Relaxed structures from a DFT study of W on C's site at the 30° Shockley partial in C (Fd-3m)

They can include metastable forms and reference structures, such as a clean host or a free molecule. Learned potentials proposed many of the starting structures, and made any amorphous part.

The defect in the dipole's cell (C575W, charge +2), relaxed in r2SCAN:
576
Lattice="13.4648 -12.3769 0.6472 12.7765 12.3769 -0.4994 0 0 10.0687" pbc="T T T"
C 7.86 5.908 -0.182
C 10.815 3.846 -0.059
C 16.616 4.388 -0.065
C 12.259 5.905 -0.058
C 16.609 5.918 -0.082
C 9.336 6.413 -0.119
C 13.712 6.421 -0.052
C 18.053 6.438 -0.124
C 9.356 7.956 -0.11
C 10.827 8.475 -0.058
C 9.403 1.78 -0.024
C 13.774 1.8 0.019
C 10.85 2.306 -0.016
C 15.207 2.323 0.001
C 15.179 3.863 -0.036
C 12.268 4.364 -0.045
C 13.722 7.96 -0.042
C 15.171 8.472 -0.048
C 10.871 10.021 -0.016
C 15.195 10.011 -0.015
C 12.339 10.543 0.016
C 8.117 -0.293 0.134
C 12.398 -0.263 0.089
C 9.509 0.236 0.077
C 13.829 0.256 0.074
C 8.143 -1.852 0.206
C 16.836 -1.788 0.183
C 18.376 -4.373 0.307
C 6.737 -3.938 0.313
C 6.736 -2.452 0.303
C 19.809 -2.294 0.344
C 5.28 -4.424 0.374
C 19.859 -3.866 0.372
C 21.512 -2.04 0.515
C 3.853 -1.858 0.463
W 20.921 -0.273 0.484
C 3.886 -0.281 0.554
C 2.506 0.251 0.615
C 25.887 -0.265 0.75
C 2.63 1.815 0.735
C 24.471 0.265 0.773
C 4.131 2.315 0.799
C 4.162 3.861 0.86
C 21.666 2.394 1.011
C 21.68 3.922 1.011
C 5.644 4.353 0.975
C 7.123 6.433 1.041
C 8.609 3.837 1.136
C 18.776 4.439 1.132
C 18.777 5.949 1.117
C 6.026 -0.435 1.199
C 7.184 1.743 1.153
C 20.195 1.971 1.191
C 8.64 2.291 1.186
C 17.356 2.358 1.234
C 13.003 3.853 1.227
C 17.341 3.893 1.189
C 10.073 4.357 1.176
C 14.447 4.372 1.22
C 10.068 5.901 1.162
C 14.438 5.909 1.206
C 11.53 6.418 1.193
C 15.884 6.427 1.188
C 11.545 7.962 1.206
C 15.89 7.958 1.193
C 13.006 8.477 1.225
C 14.565 -0.256 1.347
C 11.659 0.25 1.338
C 15.984 0.271 1.332
C 11.594 1.792 1.27
C 15.935 1.817 1.269
C 13.035 2.313 1.264
C 13.041 10.02 1.264
C 14.497 10.537 1.27
C 11.755 -10.54 1.374
C 13.211 -10.026 1.378
C 13.242 -8.482 1.425
C 14.704 -7.974 1.443
C 13.235 -3.859 1.444
C 13.199 -2.319 1.413
C 10.289 -1.815 1.42
C 14.639 -1.801 1.409
C 10.228 -0.273 1.363
C 18.795 -0.175 1.411
C 7.348 0.202 1.351
C 10.353 -7.954 1.47
C 10.354 -6.422 1.481
C 14.714 -6.43 1.464
C 11.803 -5.91 1.46
C 16.178 -5.921 1.496
C 11.789 -4.374 1.453
C 16.166 -4.374 1.489
C 8.888 -3.878 1.498
C 17.63 -3.855 1.531
C 8.862 -2.343 1.466
C 17.584 -2.305 1.491
C 6.01 -1.907 1.549
C 19.046 -1.762 1.543
C 19.119 -6.459 1.618
C 7.455 -5.926 1.565
C 7.451 -4.41 1.558
C 20.601 -4.38 1.686
C 4.557 -3.912 1.657
C 4.573 -2.39 1.669
C 22.096 -3.91 1.798
C 22.146 -2.365 1.842
C 4.738 0.214 1.789
C 20.003 0.58 1.829
C 23.621 -1.821 1.895
C 1.788 -0.271 1.854
C 0.372 0.259 1.885
C 23.704 -0.248 1.996
C 22.324 0.348 2.089
C 4.865 1.764 2.055
C 22.389 1.881 2.21
C 6.386 2.245 2.301
C 6.386 3.819 2.283
C 20.956 4.441 2.302
C 7.86 5.909 2.337
C 19.473 2.514 2.433
C 19.488 3.981 2.384
C 7.86 4.348 2.354
C 16.608 5.924 2.438
C 9.334 6.415 2.402
C 18.052 6.446 2.397
C 9.35 7.961 2.417
C 9.395 1.779 2.497
C 13.773 1.801 2.539
C 18.06 1.88 2.51
C 10.846 2.304 2.503
C 15.204 2.326 2.522
C 10.814 3.845 2.46
C 15.177 3.865 2.484
C 12.267 4.364 2.473
C 16.614 4.394 2.455
C 12.259 5.905 2.46
C 13.713 6.422 2.466
C 13.724 7.962 2.476
C 10.821 8.481 2.461
C 15.177 8.475 2.469
C 10.86 10.029 2.504
C 15.208 10.016 2.501
C 12.33 10.545 2.535
C 13.917 -10.55 2.621
C 15.389 -10.035 2.648
C 12.403 -0.262 2.609
C 16.684 -0.241 2.629
C 9.47 0.238 2.608
C 13.831 0.258 2.594
C 18.045 0.301 2.616
C 11.052 -10.002 2.666
C 11.073 -8.467 2.706
C 15.425 -8.492 2.702
C 12.524 -7.961 2.695
C 12.53 -6.423 2.713
C 13.984 -5.914 2.718
C 9.619 -4.382 2.744
C 13.97 -4.373 2.712
C 11.059 -3.862 2.712
C 15.423 -3.86 2.727
C 11.026 -2.324 2.681
C 15.382 -2.319 2.693
C 8.12 -1.833 2.728
C 12.461 -1.805 2.66
C 16.822 -1.79 2.708
C 8.026 -0.301 2.661
C 16.9 -7.99 2.752
C 8.184 -6.424 2.8
C 16.912 -6.438 2.773
C 9.63 -5.911 2.754
C 18.383 -5.929 2.839
C 18.38 -4.365 2.826
C 6.717 -3.893 2.835
C 6.702 -2.35 2.824
C 5.276 -4.411 2.895
C 19.857 -3.84 2.892
C 19.855 -2.262 2.877
C 3.888 -1.857 2.978
C 21.389 -1.772 3.07
C 3.992 -0.301 3.059
C 2.553 0.246 3.115
C 2.642 1.81 3.247
C 25.87 -0.264 3.266
C 21.562 -0.196 3.293
C 24.451 0.271 3.294
C 20.204 0.488 3.302
C 4.136 2.308 3.312
C 4.165 3.859 3.374
C 21.674 2.426 3.507
C 21.686 3.937 3.53
C 5.646 4.353 3.49
C 20.235 1.969 3.613
C 18.776 5.953 3.645
C 7.122 6.438 3.556
C 7.162 1.735 3.68
C 8.633 2.285 3.706
C 8.605 3.834 3.654
C 13.003 3.853 3.745
C 17.34 3.898 3.716
C 10.072 4.355 3.693
C 14.447 4.373 3.739
C 18.774 4.445 3.659
C 10.066 5.901 3.678
C 14.437 5.909 3.724
C 11.529 6.419 3.709
C 15.882 6.426 3.707
C 11.543 7.964 3.721
C 15.888 7.956 3.713
C 13.006 8.478 3.741
C 18.918 -0.194 3.832
C 11.662 0.25 3.849
C 11.595 1.792 3.786
C 15.933 1.818 3.797
C 13.035 2.313 3.783
C 17.352 2.366 3.756
C 13.041 10.021 3.777
C 14.499 10.537 3.782
C 11.752 -10.538 3.892
C 13.209 -10.025 3.896
C 13.241 -8.482 3.942
C 13.199 -2.319 3.933
C 10.291 -1.815 3.932
C 14.639 -1.801 3.931
C 10.235 -0.271 3.871
C 14.563 -0.256 3.88
C 7.272 0.201 3.935
C 15.981 0.273 3.864
C 14.704 -7.973 3.96
C 10.355 -7.946 3.986
C 10.357 -6.418 3.999
C 14.714 -6.429 3.982
C 11.804 -5.908 3.978
C 16.179 -5.919 4.014
C 11.79 -4.372 3.971
C 16.169 -4.371 4.006
C 8.889 -3.878 4.009
C 13.235 -3.858 3.962
C 17.634 -3.849 4.046
C 8.864 -2.343 3.978
C 17.601 -2.297 4.005
C 19.07 -1.743 4.035
C 19.119 -6.457 4.133
C 7.455 -5.924 4.076
C 7.451 -4.409 4.066
C 20.597 -4.371 4.196
C 4.553 -3.915 4.181
C 4.564 -2.397 4.206
C 5.985 -1.904 4.16
C 22.079 -3.876 4.296
C 22.11 -2.323 4.341
C 23.607 -1.819 4.413
C 1.796 -0.272 4.358
C 4.661 0.22 4.372
C 0.374 0.259 4.389
C 5.973 -0.433 4.522
C 23.706 -0.252 4.532
C 22.296 0.302 4.576
C 4.845 1.774 4.583
C 22.372 1.865 4.704
C 6.379 2.257 4.821
C 6.383 3.823 4.801
C 20.96 4.437 4.816
C 19.518 2.411 4.895
C 19.513 3.929 4.893
C 7.859 4.35 4.87
C 7.859 5.912 4.85
C 9.331 6.421 4.912
C 18.053 6.442 4.918
C 9.345 7.975 4.921
C 9.403 1.779 5.011
C 18.111 1.85 5.007
C 10.849 2.305 5.019
C 15.205 2.325 5.042
C 10.815 3.844 4.975
C 15.177 3.864 5.003
C 12.268 4.364 4.99
C 16.615 4.392 4.976
C 12.26 5.905 4.975
C 16.608 5.921 4.958
C 13.712 6.421 4.983
C 13.723 7.96 4.992
C 10.82 8.482 4.974
C 15.172 8.472 4.987
C 10.859 10.027 5.016
C 15.197 10.011 5.019
C 12.333 10.544 5.048
C 13.919 -10.55 5.134
C 12.397 -0.263 5.129
C 16.761 -0.243 5.134
C 9.509 0.236 5.113
C 13.828 0.256 5.116
C 18.192 0.319 5.069
C 13.773 1.8 5.059
C 11.045 -10.012 5.178
C 15.391 -10.037 5.162
C 11.07 -8.471 5.222
C 15.426 -8.493 5.216
C 12.523 -7.964 5.213
C 12.53 -6.424 5.231
C 13.985 -5.913 5.235
C 13.973 -4.372 5.23
C 11.057 -3.862 5.23
C 15.428 -3.857 5.243
C 11.024 -2.324 5.199
C 15.392 -2.313 5.21
C 8.143 -1.852 5.242
C 12.459 -1.805 5.179
C 16.846 -1.786 5.22
C 8.117 -0.293 5.169
C 16.901 -7.992 5.268
C 8.182 -6.422 5.318
C 16.912 -6.439 5.289
C 9.629 -5.911 5.272
C 9.616 -4.381 5.262
C 18.381 -4.366 5.341
C 6.737 -3.937 5.35
C 6.736 -2.452 5.338
C 18.383 -5.93 5.355
C 5.279 -4.422 5.414
C 19.855 -3.84 5.405
C 19.857 -2.267 5.389
C 3.854 -1.858 5.497
C 21.373 -1.787 5.584
C 3.888 -0.281 5.586
C 2.509 0.251 5.646
C 25.882 -0.265 5.778
C 21.478 -0.237 5.75
C 24.461 0.268 5.804
C 2.632 1.815 5.768
C 4.131 2.316 5.833
C 4.162 3.861 5.894
C 21.677 2.401 6.008
C 21.684 3.921 6.042
C 5.645 4.354 6.008
C 20.244 0.433 6.105
C 20.258 1.888 6.137
C 7.123 6.436 6.071
C 6.027 -0.435 6.234
C 7.184 1.743 6.187
C 8.639 2.291 6.22
C 8.609 3.837 6.169
C 17.351 3.884 6.225
C 10.073 4.356 6.206
C 18.787 4.418 6.168
C 10.068 5.898 6.188
C 14.438 5.909 6.241
C 18.782 5.939 6.157
C 11.531 6.417 6.223
C 15.884 6.427 6.225
C 11.546 7.961 6.234
C 15.89 7.958 6.228
C 11.594 1.792 6.305
C 15.95 1.813 6.304
C 13.035 2.312 6.301
C 17.376 2.346 6.264
C 13.003 3.852 6.262
C 14.448 4.372 6.256
C 13.007 8.476 6.256
C 13.044 10.019 6.293
C 14.499 10.537 6.301
C 11.752 -10.54 6.405
C 13.21 -10.026 6.41
C 13.201 -2.318 6.448
C 14.645 -1.8 6.444
C 10.228 -0.273 6.398
C 14.58 -0.257 6.385
C 18.974 -0.219 6.404
C 7.348 0.202 6.385
C 11.658 0.25 6.374
C 16.015 0.269 6.367
C 13.241 -8.483 6.459
C 10.354 -7.954 6.502
C 14.705 -7.974 6.477
C 10.355 -6.422 6.515
C 14.715 -6.43 6.498
C 11.803 -5.91 6.495
C 16.179 -5.92 6.53
C 11.79 -4.373 6.488
C 16.171 -4.371 6.523
C 8.887 -3.879 6.533
C 13.237 -3.859 6.479
C 8.862 -2.343 6.501
C 17.608 -2.3 6.522
C 10.289 -1.815 6.455
C 19.119 -6.457 6.65
C 7.456 -5.929 6.602
C 7.451 -4.411 6.595
C 17.636 -3.851 6.562
C 6.01 -1.906 6.584
C 19.08 -1.759 6.557
C 20.598 -4.374 6.709
C 4.558 -3.911 6.693
C 4.574 -2.39 6.704
C 22.082 -3.884 6.806
C 4.738 0.214 6.823
C 22.117 -2.332 6.85
C 23.612 -1.824 6.922
C 1.793 -0.272 6.882
C 0.381 0.258 6.91
C 23.718 -0.258 7.024
C 22.31 0.312 7.08
C 4.866 1.764 7.089
C 22.378 1.861 7.216
C 6.386 2.244 7.335
C 6.386 3.818 7.317
C 20.961 4.423 7.332
C 19.518 2.398 7.429
C 19.515 3.914 7.403
C 7.859 4.346 7.386
C 7.86 5.906 7.365
C 9.337 6.408 7.421
C 18.056 6.438 7.431
C 9.356 7.945 7.424
C 9.395 1.779 7.531
C 18.112 1.842 7.522
C 10.846 2.304 7.537
C 10.814 3.845 7.493
C 15.182 3.862 7.517
C 12.268 4.364 7.507
C 16.621 4.386 7.488
C 12.259 5.905 7.492
C 16.611 5.918 7.472
C 13.713 6.421 7.5
C 13.724 7.962 7.509
C 10.827 8.472 7.485
C 15.177 8.475 7.503
C 10.872 10.018 7.526
C 15.209 10.016 7.534
C 12.406 -0.263 7.642
C 16.758 -0.243 7.644
C 9.469 0.238 7.643
C 13.839 0.256 7.627
C 18.175 0.3 7.605
C 13.778 1.799 7.572
C 15.213 2.322 7.554
C 12.34 10.54 7.56
C 13.92 -10.55 7.652
C 11.049 -10.014 7.693
C 15.39 -10.035 7.681
C 11.07 -8.474 7.739
C 15.426 -8.492 7.735
C 12.523 -7.965 7.729
C 12.529 -6.425 7.747
C 13.972 -4.372 7.746
C 11.058 -3.864 7.746
C 11.027 -2.325 7.715
C 15.391 -2.315 7.724
C 12.462 -1.805 7.694
C 16.842 -1.789 7.733
C 8.025 -0.301 7.696
C 16.901 -7.991 7.786
C 8.183 -6.435 7.833
C 16.912 -6.439 7.806
C 9.629 -5.916 7.788
C 13.985 -5.914 7.752
C 9.618 -4.385 7.779
C 15.428 -3.858 7.759
C 8.12 -1.834 7.763
C 18.384 -5.931 7.872
C 5.277 -4.415 7.93
C 18.382 -4.368 7.858
C 6.717 -3.895 7.87
C 19.86 -3.846 7.922
C 6.702 -2.351 7.859
C 19.863 -2.274 7.902
C 3.888 -1.857 8.012
C 21.405 -1.807 8.095
C 3.992 -0.301 8.093
C 2.554 0.246 8.148
C 25.892 -0.267 8.283
C 21.592 -0.232 8.262
C 24.488 0.265 8.313
C 2.642 1.81 8.28
C 4.136 2.308 8.346
C 4.165 3.858 8.408
C 21.679 2.405 8.534
C 5.645 4.351 8.524
C 21.686 3.922 8.561
C 7.123 6.429 8.588
C 20.3 0.434 8.741
C 7.162 1.735 8.714
C 20.255 1.911 8.661
C 8.633 2.285 8.74
C 8.605 3.834 8.688
C 17.35 3.881 8.74
C 10.072 4.355 8.726
C 18.786 4.411 8.684
C 10.067 5.899 8.709
C 18.783 5.934 8.669
C 11.531 6.417 8.742
C 15.883 6.424 8.74
C 15.888 7.955 8.746
C 11.596 1.792 8.819
C 15.947 1.812 8.82
C 13.037 2.312 8.815
C 17.372 2.345 8.782
C 13.004 3.852 8.778
C 14.448 4.371 8.771
C 14.438 5.908 8.757
C 11.546 7.96 8.753
C 13.007 8.477 8.774
C 13.044 10.02 8.81
C 14.5 10.537 8.816
C 11.76 -10.543 8.922
C 13.212 -10.025 8.927
C 10.235 -0.272 8.904
C 14.577 -0.257 8.901
C 18.939 -0.208 8.889
C 11.662 0.25 8.881
C 16.007 0.268 8.883
C 13.242 -8.482 8.976
C 10.354 -7.953 9.021
C 14.704 -7.973 8.994
C 10.356 -6.422 9.033
C 14.714 -6.43 9.015
C 11.803 -5.911 9.012
C 16.178 -5.921 9.047
C 11.79 -4.374 9.005
C 16.168 -4.373 9.04
C 8.888 -3.881 9.043
C 13.236 -3.859 8.996
C 8.864 -2.344 9.011
C 13.201 -2.319 8.965
C 17.594 -2.304 9.035
C 10.291 -1.815 8.966
C 14.643 -1.8 8.96
C 7.272 0.201 8.97
C 7.456 -5.933 9.108
C 7.451 -4.414 9.099
C 17.633 -3.855 9.078
C 19.058 -1.764 9.053
C 19.119 -6.461 9.166
C 20.603 -4.387 9.222
C 4.553 -3.916 9.214
C 4.564 -2.397 9.24
C 5.985 -1.904 9.194
C 22.106 -3.933 9.299
C 22.158 -2.421 9.33
C 23.645 -1.842 9.434
C 1.798 -0.272 9.392
C 4.66 0.22 9.407
C 0.379 0.259 9.423
C 23.776 -0.27 9.542
C 22.446 0.307 9.469
C 5.972 -0.433 9.557
C 4.845 1.774 9.618
C 22.399 1.855 9.717
C 6.383 3.822 9.836
C 6.379 2.256 9.856
C 19.508 3.922 9.931
C 7.859 4.348 9.905
C 20.957 4.426 9.851
C 18.098 1.85 10.044
C 19.507 2.399 9.968
C 18.156 0.311 10.137
C 13.92 -10.551 10.168
C 11.056 -10.009 10.214
C 15.391 -10.037 10.197
C 12.524 -7.964 10.247
C 11.024 -2.324 10.232
C 15.387 -2.315 10.242
C 12.459 -1.805 10.211
C 16.741 -0.242 10.162
C 11.072 -8.471 10.257
C 15.426 -8.494 10.251
C 16.901 -7.993 10.302
C 12.53 -6.424 10.265
C 16.911 -6.441 10.323
C 9.628 -5.914 10.305
C 13.985 -5.914 10.27
C 9.616 -4.383 10.295
C 13.971 -4.373 10.263
C 11.056 -3.863 10.263
C 15.426 -3.859 10.277
C 8.181 -6.428 10.351
C 18.383 -5.935 10.39
